| formula | space group | theory | result |
|---|---|---|---|
| Al₄Zn₃AuY₂ | P-4m2, tetragonal | r2SCAN | ε2 at 0.5 eV excluding the intraband (Drude) term 44; ε2 at 0.75 eV excluding the intraband (Drude) term 29; ε2 at 1 eV excluding the intraband (Drude) term 28; ε2 at 1.25 eV excluding the intraband (Drude) term 23; ε2 at 1.5 eV excluding the intraband (Drude) term 25; ε2 at 2 eV excluding the intraband (Drude) term 22 |
| Sc4MgZnAl2 | R-3m | r2SCAN | ε2 at 3 eV excluding the intraband (Drude) term 11; ε2 at 5 eV excluding the intraband (Drude) term 7.4 |
| In₄ZnPd₅ | P4/mmm, tetragonal | r2SCAN | ε2 at 0.5 eV excluding the intraband (Drude) term 68; ε2 at 0.75 eV excluding the intraband (Drude) term 20; ε2 at 1 eV excluding the intraband (Drude) term 7.3; ε2 at 1.25 eV excluding the intraband (Drude) term 3.9; ε2 at 1.5 eV excluding the intraband (Drude) term 2.5; ε2 at 2 eV excluding the intraband (Drude) term 4.0 |
| GaMgCaSr | F-43m, cubic | r2SCAN | ε2 at 0.5 eV excluding the intraband (Drude) term 61; ε2 at 0.75 eV excluding the intraband (Drude) term 29; ε2 at 1 eV excluding the intraband (Drude) term 24; ε2 at 1.25 eV excluding the intraband (Drude) term 18; ε2 at 1.5 eV excluding the intraband (Drude) term 17; ε2 at 2 eV excluding the intraband (Drude) term 18 |
| TiNiC | P-62m | r2SCAN | ε2 at 3 eV excluding the intraband (Drude) term 21; ε2 at 5 eV excluding the intraband (Drude) term 10 |
| Ga₂Ni₆Nd₃ | Im-3m, cubic | r2SCAN | ε2 at 3 eV excluding the intraband (Drude) term 12; ε2 at 5 eV excluding the intraband (Drude) term 6.1 |
| Sn₂InSb₃ | I4/mmm, tetragonal | r2SCAN+rVV10 | ε2 at 0.5 eV excluding the intraband (Drude) term 48; ε2 at 0.75 eV excluding the intraband (Drude) term 37; ε2 at 1 eV excluding the intraband (Drude) term 62; ε2 at 1.25 eV excluding the intraband (Drude) term 66; ε2 at 1.5 eV excluding the intraband (Drude) term 46; ε2 at 2 eV excluding the intraband (Drude) term 27 |
| Al₂CuPd₈ | C2/m, monoclinic | r2SCAN | ε2 at 3 eV excluding the intraband (Drude) term 10; ε2 at 5 eV excluding the intraband (Drude) term 5.0 |
| Y₄GePSe₂ | P2/m, monoclinic | r2SCAN | ε2 at 0.5 eV excluding the intraband (Drude) term 3.1; ε2 at 0.75 eV excluding the intraband (Drude) term 0.88; ε2 at 1 eV excluding the intraband (Drude) term 1.3; ε2 at 1.25 eV excluding the intraband (Drude) term 2.4; ε2 at 1.5 eV excluding the intraband (Drude) term 4.7; ε2 at 2 eV excluding the intraband (Drude) term 7.7 |
| CuNi₅Fe₂ | I4/mmm, tetragonal | r2SCAN | ε2 at 3 eV excluding the intraband (Drude) term 13; ε2 at 5 eV excluding the intraband (Drude) term 5.2 |
| BiLa₇Br₁₂ | R-3m, rhombohedral | r2SCAN+rVV10 | ε2 at 3 eV excluding the intraband (Drude) term 4.0; ε2 at 5 eV excluding the intraband (Drude) term 2.3 |
| Al₄Zn₃AgLa₂ | P-4m2, tetragonal | r2SCAN | ε2 at 0.5 eV excluding the intraband (Drude) term 42; ε2 at 0.75 eV excluding the intraband (Drude) term 29; ε2 at 1 eV excluding the intraband (Drude) term 24; ε2 at 1.25 eV excluding the intraband (Drude) term 26; ε2 at 1.5 eV excluding the intraband (Drude) term 26; ε2 at 2 eV excluding the intraband (Drude) term 24 |